formula  system  functional  remark  result
bare monoclinic ZrO2(-111)  surface O atom (bonded to 2 Zr, and to O of the adsorbate; 0.1 Å above the adsorbate-free surface's top heavy atom) beside intact adsorbed O3, coverage 0.75 per nm²  r²SCAN on r²SCAN+rVV10 geometries  -  O Bader charge (ground state) -0.71 e
wurtzite AlN with 6.25% Mg and 2.08% Mo on the cation sublattice  stress-free, one quasi-random Al44Mg3MoN48 cell, lowest unconstrained path found for polarization reversal in 48 formula units  r²SCAN+rVV10  not checked against measurements  energy barrier to polarisation reversal, ΔEb 76.8 meV per formula unit
CHCO(ads) → CHC(ads) + O(ads) on the Ir(100) surface  -  RPBE//rev-vdW-DF2  not checked against measurements  reaction energy with each species adsorbed separately 0.21 eV
Si(100)-(2×1), with one H on each dimer atom  reaction Si-H* + GeBr4 → Si-GeBr3* + HBr (ligand exchange on a hydrogen-ended surface), 1.18 nm² cell  HSE06-D3(BJ)//r²SCAN+rVV10 with a ωB97M-V cluster correction  not checked against measurements  adsorption energy prior to reaction (negative values indicate binding) -0.57 eV; energy of the separated products relative to the separated reactants -0.37 eV; energy of the adsorbed products relative to the separated reactants, prior to desorption -0.56 eV; gaseous product desorption energy 0.18 eV
aqueous conversion of [Pb(C3H4N2)2(H2O)2]²⁺ (seesaw, singlet, ligand bound by 2 ring N, protonated at ring N ×2) to [Pb(C3H4N2)2(H2O)3]²⁺ (square pyramidal, singlet, ligand bound by 2 ring N, protonated at ring N ×2)  balanced by liquid water; ligand, in any protonation state: imidazole  ωB97M-V/SMD//B3LYP-D4 with 12 explicit outer waters and a learned potential's vibrations  not checked against measurements; unsure by about 10 kJ/mol  standard ΔG at 25 °C 0.0 kJ/mol
amorphous In-Ga-O with In:Ga = 1:2  O atom (bonded to 2 In and 2 Ga; 4.00 Å from the defect) at interstitial H (charge +1; as a hydroxyl; nearest metals Ga at 2.4 Å, Ga at 2.5 Å, In at 2.5 Å, Ga at 2.6 Å and In at 2.8 Å)  r2SCAN meta-GGA  such values missed their lab check; a learned potential made the glass  C_Q(¹⁷O) -2.52 MHz; EFG asymmetry parameter η 0.50
bare (1-102) surface of α-Al2O3  ordered monolayer of C6H6O (R-OH → RO* + H*, R = phenyl, H* on a surface anion)  BEEF-vdW on rev-vdW-DF2 geometries  not checked against measurements; a small difference, which magnifies errors  energy change per molecule added on taking the packing density from 2.74 to 4.11 per nm² (negative if energy is released) -1.6 eV
interstitial Co in amorphous Al3O3N  charge 0, mean over cells' lowest sites  PBEsol on r²SCAN geometries  not checked against measurements; a learned potential made the glass  solution energy referenced to bulk Co 2.81 eV; solution energy relative to a free Co atom -3.01 eV